DFT results

Crystal, Space group, System, Method, Remark, Result
AgHg2AlS4, I-42m, "(101) surface, ending in half a plane of Ag over S, from the bulk band edges", r²SCAN, -, electron affinity 5.23 eV
ordered CuInSe0.5S1.5, #5, Sn-for-In substitution (Sn_{In}), r2SCAN with HSE06 band edges, -, unpaired electrons (charge +1) 0.00; unpaired electrons (charge 0) 1
ZrSiTe, P4/nmm, -, r2SCAN+rVV10, -, formation energy -0.92 eV/atom
Al3O3N, #62, "(100) surface plane, terminated by a half layer of AlON over Al2O2, AlON and Al2O2, from the bulk band edges", HSE06, -, ionization potential 7.98 eV
NdOCl, #129, vacancy on the Cl sublattice (V_{Cl}), r2SCAN with HSE06 band edges, further charges may be stable, unpaired electrons (charge +1) 0.00; unpaired electrons (charge 0) 1; unpaired electrons (charge -1) 0.00
AgPtTeO6, #15, "(112) surface plane, terminated by 2 O over 2 O and PtTe, from the bulk band edges", r²SCAN, -, electron affinity 6.53 eV
ordered Sr0.5Ca0.5O, #141, Li-for-Ca substitution (Li_{Ca}), r2SCAN with HSE06 band edges, -, zero phonon line (electron capture at charge 0) 4.15 eV; relaxation energy (electron capture at charge 0) 0.86 eV; mean phonon energy (electron capture at charge 0) 45 meV; lower bound on the Huang Rhys factor (electron capture at charge 0) 19.0; classical barrier to nonradiative capture (electron capture at charge 0) 3.15 eV; emission peak if radiative (electron capture at charge 0) 3.29 eV
gallium sulfide Ga2S3, #44, Si-for-Ga substitution (Si_{Ga}), r2SCAN with HSE06 band edges, -, unpaired electrons (charge +1) 0.00; unpaired electrons (charge 0) 1; unpaired electrons (charge -1) 0.00
c-BN, -, C–C defect pair (C_{B}–C_{B}), PBE0, -, transition level above valence band (+2/+1) 4.31 eV; transition level above valence band (+1/0) 4.39 eV
Sn-Bi compound SnBi3, #166, "(10-11) surface plane, terminated by 2 Bi over SnBi", r2SCAN+rVV10, -, tensile surface stress averaged over directions 0.5 N/m
barium strontium tungsten oxide Ba2SrWO6, #12, "N-for-O substitution (N_{O}), site 8j at 0.04 0.27 0.32, in the growth that favours it most", r2SCAN with HSE06 band edges, -, formation energy with Fermi level in mid gap 1.78 eV
ordered CrSeI0.5Br0.5, #25, -, r2SCAN+rVV10, -, calculated least direct gap 0.51 eV; calculated band gap with spin-orbit coupling 0.28 eV
cubic GaP, -, O–S defect pair (O_{P}–S_{P}), r²SCAN, the host may rearrange around O_P–S_P(0), transition level above valence band (+2/0) 0.55 eV
double perovskite Ba2YSbO6, -, "(100) surface plane, terminated by YSbO4 over O, from the bulk band edges", HSE06, -, ionization potential 6.23 eV
bulk 2H-MoS2, -, "Si_{i} migration, neutral charge state", RPA+ on HSE06's orbitals, "HSE06's gap at that k-point is only 0.21 eV in one structure, and the RPA is unsure at small gaps; The program warned of excitonic_instability and gap_may_close; this method missed its lab check", migration barrier (within the (0 0 1) plane) 0.80 eV
Mg2Rh5GeB2, #127, "Rh_{i} migration, path: the easiest", r2SCAN on a learned potential's paths, -, migration barrier 0.23 eV
tantalum platinum sulfide Ta2Pt3S8, #55, "(010) surface plane, terminated by S over Pt and S", r²SCAN, -, calculated gap at face 0.89 eV
Ga2O3, -, "As migration by the interstitial mechanism, β-phase, charge +5", RPA+ on r2SCAN's orbitals, "r2SCAN's barrier changed by +0.31 eV from the smaller supercell to the larger, so it may not be converged in the cell's size; In r2SCAN a form with the displaced host atom further from the guest, or the host further rearranged, lies up to 0.4 eV below the lowest compact form; this method missed its lab check", migration barrier (along [0 0 1]) 1.38 eV
aluminum chromium selenide AlCr5Se8, #216, "(100) surface plane, terminated by a half layer of Cr over 2 Se", r²SCAN, -, work function 4.63 eV
U-Cu-Ag compound UCu4Ag, #216, "(110) surface plane, terminated by 2 Cu over UCu2Ag and, on the other side, terminated by UCu2Ag over 2 Cu", r²SCAN, -, mean surface energy 1.62 J/m²; mean tensile surface stress averaged over directions 1.1 N/m
La3Au3Sb4, I-43d, "(211) surface, ending in Sb over La, from the bulk band edges", r2SCAN+rVV10, -, ionization potential 4.20 eV
C18H15CrNO3, P-1, "C vacancy, site 2i at 0.01 0.17 0.91", r2SCAN+rVV10 with HSE06 band edges, -, unpaired electrons (charge 0) 0.00; unpaired electrons (charge -1) 1; unpaired electrons (charge -2) 0.00
cobalt platinum sulfide Co5PtS8, #216, "(100) surface plane, terminated by a half layer of Co over 2 S", r²SCAN, -, mean surface energy 0.83 J/m²; mean tensile surface stress averaged over directions -1.2 N/m
lanthanum beryllium aluminum sulfide La3BeAlS7, #173, vacancy on the Al sublattice (V_{Al}), r2SCAN with HSE06 band edges, further charges may be stable, transition level above valence band (-1/-3) 0.59 eV; transition level below conduction band (-1/-3) 2.42 eV
KSc2F7, Cmmm, "F vacancy, site 8q at 0.19 0.14 0.5, in the growth that favours it most", r2SCAN with HSE06 band edges, further charges may be stable, formation energy with Fermi level in mid gap -2.41 eV
Cu2ZnSiS4, Pmn21, "S vacancy, site 4b at 0.24 0.83 0.87, in the growth that favours it most", r2SCAN with HSE06 band edges, further charges may be stable, formation energy with Fermi level in mid gap 2.34 eV
Ti(CO3)2, #14, "(010) surface plane, terminated by O over Ti, from the bulk band edges", r²SCAN, -, ionization potential 9.64 eV
ordered Hg0.5Zn0.5Se, #33, Li-for-Zn substitution (Li_{Zn}), DD-RSH-CAM, -, transition level above valence band (+1/0) 0.01 eV; transition level below conduction band (+1/0) 1.44 eV; transition level above valence band (0/-1) 0.05 eV; transition level below conduction band (0/-1) 1.41 eV
bismuth tin oxide Bi12SnO20, #197, electron self-trapping, r²SCAN, no self-trapped carrier was found, trapping energy 0.00 eV
Tl3BS3, #11, Be-for-B substitution (Be_{B}), HSE06, -, transition level above valence band (+1/-1) 0.26 eV; transition level below conduction band (+1/-1) 1.50 eV
O1-NiO2, P-3m1, "O vacancy, in equilibrium with the phases into which the crystal would decompose", r2SCAN+rVV10 with HSE06 band edges, -, formation energy with Fermi level in mid gap 2.04 eV
Ga2Te3, Cc, "Te on Ga's site, site 4a at 0.03 0.25 0.5", r2SCAN+rVV10 with HSE06 band edges, -, zero phonon line (electron capture at charge 0) 0.93 eV; relaxation energy (electron capture at charge 0) 0.41 eV; mean phonon energy (electron capture at charge 0) 15 meV; lower bound on the Huang Rhys factor (electron capture at charge 0) 27.9; classical barrier to nonradiative capture (electron capture at charge 0) 0.16 eV; emission peak if radiative (electron capture at charge 0) 0.52 eV